First-principles data

Formula & Space group & Case & Theory & Result \\
\hline
HfZr2 & I4/mmm & - & WC & DOS near E$_{F}$ (about ±0.2 eV) 1.533 states/eV per atom; mean Fermi speed 3.725 10⁵ m/s \\
hexagonal Mg$_{2}$Y & P6/mmm & - & hybrid DFT (HSE06) & DOS near E$_{F}$ (about ±0.2 eV) 0.824 states/eV per atom; mean Fermi speed 4.672 10⁵ m/s; G$_{Hill}$ 26.67 GPa; E$_{VRH}$ 65.19 GPa; second-order elastic constant C$_{11}$ 92.92 GPa; second-order elastic constant C$_{12}$ 16.91 GPa \\
monoclinic TiAlTa$_{2}$C$_{4}$ & P2/m & - & DFT (r2SCAN) & DOS near E$_{F}$ (about ±0.2 eV) 0.192 states/eV per atom \\
monoclinic La$_{4}$PAsSb$_{2}$ & P2/m & - & DFT-PBEsol & DOS near E$_{F}$ (about ±0.2 eV) 0.149 states/eV per atom \\
monoclinic Pd$_{5}$Ge & C2/m & fixed Ni$_{5}$Ge cell & AM05 & DOS near E$_{F}$ (about ±0.2 eV) 0.586 states/eV per atom \\
CuPt-ordered Ga2AsSb & R3m & - & revTPSS & DOS near E$_{F}$ (about ±0.2 eV) 0.024 states/eV per atom \\
cubic CaCd$_{2}$In & Fm$\bar{3}$m & fixed CaAg$_{2}$In cell & r2SCAN-L & DOS near E$_{F}$ (about ±0.2 eV) 0.318 states/eV per atom \\
tetragonal VPt$_{3}$Zn$_{2}$ & P4/mmm & - & HSEsol & DOS near E$_{F}$ (about ±0.2 eV) 0.367 states/eV per atom; G$_{Hill}$ 97.72 GPa; E$_{VRH}$ 256.6 GPa; second-order elastic constant C$_{11}$ 425.5 GPa; second-order elastic constant C$_{12}$ 112.7 GPa; second-order elastic constant C$_{13}$ 170.0 GPa \\
tetragonal TiMoCu$_{6}$ & P4/mmm & - & hybrid DFT (HSE06) & DOS near E$_{F}$ (about ±0.2 eV) 0.408 states/eV per atom \\
rhombohedral Sc$_{4}$Au$_{3}$In & R$\bar{3}$m & pressurized to 1.5 GPa & r2SCAN+SOC & DOS near E$_{F}$ (about ±0.2 eV) 0.651 states/eV per atom \\
MnPt5 & Cmmm & - & LDA+SOC & DOS near E$_{F}$ (about ±0.2 eV) 1.108 states/eV per atom; max. atomic spin moment m$_{s}$ 3.524 μ_B; maximum magnitude of the site-projected orbital moment 0.041 μ_B \\
hexagonal Hf$_{4}$AsGaN$_{2}$ & P$\bar{6}$m2 & fixed Hf$_{4}$AuGaN$_{2}$ cell & DFT-PBEsol & DOS near E$_{F}$ (about ±0.2 eV) 0.377 states/eV per atom \\
trigonal GaAl$_{2}$PBi$_{2}$ & P3m1 & - & DFT (LDA) & DOS near E$_{F}$ (about ±0.2 eV) 0.093 states/eV per atom \\
trigonal CaAl$_{2}$Ge$_{2}$ & P$\bar{3}$m1 & - & WC & DOS near E$_{F}$ (about ±0.2 eV) 0.116 states/eV per atom \\
tetragonal CeCuOSe & P4/nmm & - & DFT (LDA) & DOS near E$_{F}$ (about ±0.2 eV) 1.716 states/eV per atom; spin polarization P close to the Fermi level 93.46 %; max. atomic spin moment m$_{s}$ 0.879 μ_B \\
tetragonal Mn$_{2}$AlPb & I4mm & - & r2SCAN+rVV10 & DOS near E$_{F}$ (about ±0.2 eV) 0.730 states/eV per atom; mean Fermi speed 1.934 10⁵ m/s \\